DFT results

Compound, Space group, Case, Theory, Result
CdGeBi2, P-4m2, -, DFT (PBE), density of states within about 0.2 eV of the Fermi energy 0.514 states/eV per atom
NbW6, Fmmm, "ε_[001] = -1%, uniaxial", DFT (PBE), density of states within about 0.2 eV of the Fermi energy 0.404 states/eV per atom; strain-induced change in total energy 1.835 meV per atom; longitudinal stress in uniaxial tension (+) or compression (−) -3.500 GPa